When trigonal Ac₂NOCl [P3m1] is calculated with SG4, the conduction-band effective mass is 0.32 m₀.
When orthorhombic Li₂CdPbO₄ [Imma] (ordered Imma structure with 46% unlike-atom pairs) is calculated with r2SCAN, the volume is 12 Å^3/atom.
When rhombohedral AlTi₂NbN₄ [R3m] is calculated with SevenNet-0 (machine-learned potential), the K_0 is 278 GPa.
We ran r2SCAN on tetragonal V₂NbCo₃ [P4/mmm] (remark: doubtful: it relaxed to a cell whose proportions differ from the given one's by over 8%) and found that its K_0 is 202 GPa.
We ran PBEsol on monoclinic Rb₂Na₂Au₂SbP [Pm] and found that its volume is 28 Å^3/atom.
We ran LDA on tetragonal Mg₅CuIn [P4/mmm] (remark: doubtful: it includes the strain energy of another functional's geometry) and found that its E_form is -0.1 eV atom⁻¹.
We ran PBEsol on trigonal CoCu₅Al₄ [P3m1] and found that its near-Fermi-level density of states (DOS, window half-width ≈ 0.2 eV) is 0.477 states/eV per atom, its electron spin polarization in an energy window around E_F is -30.72 % and its highest spin magnetic moment among all atomic sites is 1.751 Bohr magnetons.
When cubic Cs₂PbHgCl₆ [Fm3̄m] (-1.2% strain applied along the [111] axis) is calculated with MS2, the directionally averaged hole effective mass (harmonic mean) is 0.482 m₀.
When La2TiGeO7 [Cmc21] (+3% shear strain between [001] and [100]) is calculated with r2SCAN, the E_strain is 4.563 meV per atom and the shearing stress (τ) is 3.908 GPa.
We ran PBEsol on trigonal PdNi₆Co₃Sn₂ [P3̄m1] (cell parameters taken from PdNi₆Au₃Sn₂) and found that its magnetic moment per atom is 0.6 μ_B/atom.
When Sn3Mo2SSe9 [P3m1] is calculated with rev-vdW-DF2, the volume is 23 Å^3/atom.
We ran rVV10 on monoclinic C₁₂H₁₂S₄ [C2/m] (at a pressure of 4.5 GPa) and found that its volume is 9 Å^3/atom.
When rhombohedral Zr₂Ti₂Ru₃N₇ [R3m] ((0001) in-plane biaxial strain of -1.5%) is calculated with PET-MAD-S 1.6 (machine-learned potential), the E_strain is 7.418 meV per atom and the mean biaxial stress (tension positive) is -7.860 GPa.
We ran LDA on Sr2Al2O5 [Immm] and found that its directionally averaged hole effective mass (harmonic mean) is 1.620 m₀.
When rhombohedral Hf₃Co₄Al [R3̄m] (cell parameters taken from Hf₃Ru₄Al) is calculated with PBEsol, the Debye temperature from elastic constants is 329.9 K.
When orthorhombic FeRuZn₆ [Cmcm] ([010], [001] shear strain component = +0.75%) is calculated with r2SCAN, the magnetic moment per atom is 0.0 μ_B/atom.